DFT results

## Nb₁₂IrGa₃ (space group Pmmm, #47)
r²SCAN results
average volume per atom: 17.1 Å³ per atom

## Ti₄C₂BiAs (space group P-6m2, #187)
r²SCAN results
unscreened Drude plasma energy: 3.88 eV
minimum unscreened ħω_p over polarizations: 2.03 eV
energy of the lowest-lying plasmon: 19.49 eV
Q_LSP (−ε′/ε″) at 633 nm: 0.01
opaque-surface solar absorptance α_sol: 43 %
luminous transmittance T_lum for a 10 nm thin film: 31 %

## Ca₂YGaO (space group P4/mmm, #123)
r²SCAN results
main component V_zz of the EFG tensor at Ga: -0.28 ×10²¹ V/m²
asymmetry parameter η of the Ga EFG tensor: 0.00
Ga NQCC (absolute value): 1.15 MHz
position of the highest-frequency peak in the gallium NQR spectrum: 0.575 MHz
main component V_zz of the EFG tensor at O: 1.48 ×10²¹ V/m²
asymmetry parameter η of the O EFG tensor: 0.00

## SrSn₃Te₄ (space group Cmmm, #65)
r²SCAN+rVV10 results
band-gap shift per unit pressure: -66.9 meV/GPa
calculated volume deformation potential of the band gap a_V: 2.91 eV
calculated hydrostatic deformation potential of the lowest direct gap (dE/d ln V): 2.66 eV
bulk modulus under hydrostatic loading: 43.5 GPa

## ScZrAl (space group P4/nmm, #129)
r²SCAN results
Sc local moment: 0.09 μ_B

## NdSe2 (space group P21/c)
r²SCAN+rVV10 results
elastic constant C44: 64.5 GPa
elastic constant C55: 34.1 GPa
elastic constant C66: 35.4 GPa
elastic constant C15: 0.0 GPa
elastic constant C25: 1.7 GPa
elastic constant C35: 3.2 GPa

## Fr2IrF6 (space group I4/mmm)
r²SCAN results
m_e* in the ab plane: 14 m_0
electron m* (∥ c): 20 m_0

## RaHfTeO₆ (space group P-31c, #163)
r²SCAN results
electron band mass: 0.60 m_0

## LiGaCrO4 (space group C2/c)
HSE06 results
calculated band gap: 2.19 eV

## LiGdPo₂ (space group R-3m, #166)
r²SCAN+rVV10 shifted to the HSE06 gap results
n_∞: 3.02
ε_inf: 9.14
refractive index n (λ = 589 nm): 3.79
long-wavelength birefringence: 0.171
589 nm birefringence: 0.465
direct-transition absorption onset at α = 1 × 10⁴ cm⁻¹: 1.73 eV

## Sc2Ti4Sn3N3 (space group C2/c)
r²SCAN results
mean net atomic charge of Sc from Bader analysis: 1.57 e
mean net atomic charge of Ti from Bader analysis: 1.44 e
mean net atomic charge of Sn from Bader analysis: -0.99 e
mean net atomic charge of N from Bader analysis: -1.97 e

## FePt₄Ag (space group P4/mmm, #123)
r²SCAN results
absolute value of the spin moment μ_S at the Fe site (SOC included): 3.33 μ_B
total spin magnetic moment with spin-orbit coupling: 3.93 μB per formula unit

## GeSiO4 (space group I-4)
r²SCAN results
r2SCAN E_g w/o SOC: 5.59 eV

## Rb₂Cr₂GeSe₆ (space group C2/m, #12)
HSE06 results
calculated band gap: 1.33 eV

## HfRhGa₅ (space group P4/mmm, #123)
r²SCAN results
average volume per atom: 16.7 Å³ per atom

## Hf3VMn8 (space group P3m1)
r²SCAN results
NN Mn–Mn separation: 2.48 Å
closest Hf–Mn contact distance: 2.91 Å
closest Hf–V contact distance: 2.93 Å